Computed values

When an ordered monolayer of the carboxylic acid C11H5F17O2 (R-COOH → RCOO* + H*, R = 1H,1H,2H,2H-perfluorodecyl, H* on a surface anion) on bare α-Al2O3(0001) is calculated with rev-vdW-DF2 (remark: not checked against measurements; a small difference, which magnifies errors; at one density or more, a surface atom has sunk, which raises the work function, and another form may be as low), the reaction energy per additional molecule as coverage goes from 2.04 to 2.56 nm⁻² (negative if favourable) is -2.0 eV.
We ran r²SCAN+rVV10 on an inhibitor layer of (diethylamino)trimethylsilane (bound by SiMe3(NEt2) → SiC7H18N* + ½ H2) on bare Ru(0001) slab (slab cell with a surface area of 1.57 nm²) (remark: this method missed its lab check on layers' densities and losses; a molecule has in effect broken) and found that its reaction energy per added molecule from 0 to 0.6 per nm² is -1.92 eV and its reaction energy per added molecule from 0.6 to 1.3 per nm² is -0.76 eV.
We ran r²SCAN+rVV10 on an inhibitor layer of HCOOH (bound by HCOOH → CHO2* + ½ H2) on bare Mo(110) slab (slab cell with a surface area of 1.54 nm²) (remark: this method missed its lab check on layers' densities and losses) and found that its reaction energy per added molecule from 0 to 0.7 per nm² is -2.39 eV, its reaction energy per added molecule from 0.7 to 1.3 per nm² is -2.46 eV, its reaction energy per added molecule from 1.3 to 2 per nm² is -2.29 eV, its reaction energy per added molecule from 2 to 2.6 per nm² is -2.45 eV, its reaction energy per added molecule from 2.6 to 3.9 per nm² is -2.24 eV and its reaction energy per added molecule from 3.9 to 5.2 per nm² is -2.22 eV.
We ran ωB97M-V//r²SCAN+rVV10 on an inhibitor layer of (dimethylamino)trimethylsilane (bound by SiMe3(NMe2) → SiC3H9* + C2H6N*, opening a bond of the surface) on amorphous SiO$_2$ surface with 4.1 F atoms per nm² (slab cell with a surface area of 1.45 nm²) (remark: r2SCAN+rVV10 missed its lab check on layers' densities and losses; one more molecule would fit; one patch of a glass that a learned potential made; sensitive to the site; the slab has a lower form; this layer may not form) and found that its reaction energy per added molecule from 0 to 0.7 per nm² is -2.37 eV and its reaction energy per added molecule from 0.7 to 1.4 per nm² is -0.79 eV.
When an ordered monolayer of the amine C4H11N (R-NH2 → RNH2*, R = butyl) on bare Cu(100) is calculated with optB88-vdW on rev-vdW-DF2 geometries (remark: not checked against measurements; a small difference, which magnifies errors; at one density or more, not every molecule is bonded to the surface), the reaction energy per additional molecule as coverage goes from 3.94 to 4.51 nm⁻² (negative if favourable) is -1.0 eV and the reaction energy per additional molecule as coverage goes from 4.51 to 5.26 nm⁻² (negative if favourable) is -0.3 eV.
We ran optB88-vdW//r²SCAN+rVV10 on an inhibitor layer of butylphosphonic acid (bound by BuPO3H2 + OH* → PC4H10O3* + H2O) on native oxide of tungsten, modeled as amorphous WO$_3$ with 4.1 OH per nm² (slab cell with a surface area of 1.46 nm²) (remark: r2SCAN+rVV10 missed its lab check on layers' densities and losses; one more molecule would fit; one patch of a glass that a learned potential made) and found that its reaction energy per added molecule from 0.7 to 1.4 per nm² is -1.24 eV and its reaction energy per added molecule from 1.4 to 2 per nm² is -0.69 eV.
When an inhibitor layer of imidazole (bound by imidazole → C3H3N2* + ½ H2) on bare W(110) (1.48 nm² cell) is calculated with RPBE//r²SCAN+rVV10 (remark: r2SCAN+rVV10 missed its lab check on layers' densities and losses), the reaction energy per added molecule from 0 to 0.7 per nm² is -1.07 eV, the reaction energy per added molecule from 0.7 to 1.3 per nm² is -0.98 eV, the reaction energy per added molecule from 1.3 to 2 per nm² is -0.92 eV, the reaction energy per added molecule from 2 to 2.7 per nm² is -0.89 eV, the reaction energy per added molecule from 2.7 to 3.4 per nm² is -0.43 eV and the reaction energy per added molecule from 3.4 to 4 per nm² is -0.37 eV.
When an inhibitor layer of trimethoxy(phenyl)silane (bound by SiPh(OMe)3 + H* → SiC8H11O2* + CH4O) on non-crystalline HfO$_2$ with 6.7 surface OH groups per square nanometer (slab cell with a surface area of 1.19 nm²) is calculated with optB88-vdW//r²SCAN+rVV10 (remark: r2SCAN+rVV10 missed its lab check on layers' densities and losses; one patch of a glass that a learned potential made; sensitive to the site), the reaction energy per added molecule from 0 to 0.8 per nm² is -1.28 eV, the reaction energy per added molecule from 0.8 to 1.7 per nm² is -1.17 eV, the reaction energy per added molecule from 1.7 to 2.5 per nm² is -0.71 eV and the reaction energy per added molecule from 2.5 to 3.3 per nm² is 0.59 eV.
When an ordered monolayer of the carboxylic acid C9H18O2 (R-COOH → RCOO* + ½ H2, R = octyl) on bare TiN(100) surface is calculated with r²SCAN+rVV10 on rev-vdW-DF2 geometries (remark: not checked against measurements; a small difference, which magnifies errors), the reaction energy per additional molecule as coverage goes from 3.20 to 3.74 nm⁻² (negative if favourable) is -3.9 eV and the reaction energy per additional molecule as coverage goes from 3.74 to 4.48 nm⁻² (negative if favourable) is -3.2 eV.